DFT results

Task: estimate the HSE06 result for Ni1 Sb1 Te1 [#156].
Answer: density of states within about 0.2 eV of the Fermi level 0.333 states/eV per atom and mean Fermi velocity 8.764 10⁵ m/s

Q: What does PBEsol give for Ge1 Ru4 Si3 [#146]?
A: The lowest optical phonon at the zone centre (negative if imaginary) is 149.8 cm⁻¹, the mean lattice thermal conductivity at 300 K is 11.45 W/(m K), the lattice thermal conductivity across the c axis at 300 K is 11.11 W/(m K), the lattice thermal conductivity along the c axis at 300 K is 12.14 W/(m K) and the mean lattice thermal conductivity at 300 K with a single isotope of each element is 11.81 W/(m K).